Computed values

Formula  Space group  Case  Theory  Lowest optical phonon at the zone centre (negative if imaginary) [cm⁻¹]
CN  Pnnm  -3% biaxial strain in the (010) plane  DFT-HSE06  356.3
TaPt  Cmcm  +3% biaxial strain in the (010) plane  DFT-PBEsol  73.74